* NbRu₃Si₂ (P4/mmm, No. 123), neutral Ru-on-Si antisite defect (RuSi), pure-element reservoirs, 24-atom supercell: r2SCAN meta-GGA ΔEf 2.58 eV
* reidite (ZrSiO4) (I41/a), Ti substituting for Zr, 1 in 4: BLYP (remark: doubtful: it includes the strain energy of another functional's geometry) ΔE_sub 2.49 eV